trigonal PbZnSeTe (P3m1, #156), at the lattice parameters of CdZnSeTe | vdW-DF3-opt1 | theoretical bandgap 0.00 eV
tetragonal BaFe₂C₂ (I4/mmm, #139), (001)-plane biaxial strain: +3% | MN12-SX | theoretical bandgap 0.00 eV